- SrAcGaTiO6 (P21/m): PBE0 static k value 37.6
- RuOs2GaAlSi3 (P-1): r²SCAN shear modulus 121 GPa, elastic modulus (E) 306 GPa
- hexagonal Mo$_{2}$ScC$_{3}$ (P6$_{3}$/mmc), spin-orbit: if heavy: isotropic Eliashberg theory in r²SCAN isotropic Eliashberg T$_{c}$ 8.3 K
- tetragonal CaGeN$_{2}$ (I-42d): r²SCAN ΔH$_{f}$ -0.80 eV/atom
- Be2GeO4 (I-42d), temperature: 300: Boltzmann equation in PET-MAD, on a structure that the potential relaxed and DFT didn't coherence fraction κ$_{C}$/κ$_{L}$ at 300 K (MLIP, BTE) 1.06 %, fraction of the scattering of heat-carrying phonons arising from four-phonon (4ph) processes at 300 K in a Boltzmann transport calculation with a machine learning interatomic potential (MLIP) 1.9 %, mean free path above which phonons carry half of the heat at 300 K (Boltzmann transport, machine-learned potential) 121.7 nm, lattice thermal conductivity along the a axis at 300 K from the Boltzmann transport equation with a machine learning interatomic potential 50.58 W m-1 K-1, lattice thermal conductivity along the b axis at 300 K from the Boltzmann transport equation with a machine-learning potential 50.58 W m-1 K-1, lattice contribution to the c-axis thermal conductivity at 300 K from Boltzmann transport theory with a machine learning potential (MLP) 52.51 W m-1 K-1
- Cu2Pd3O8 (C2/m): r²SCAN+U theoretical lowest direct bandgap 0.62 eV
- tetragonal SnGa$_{2}$Te$_{4}$ (I4): r²SCAN+rVV10 cell volume per atom 31.4 Å^3/atom
- Cs4NbInP4 (P21212): r²SCAN net magnetic moment μ 0.00 μ_B/atom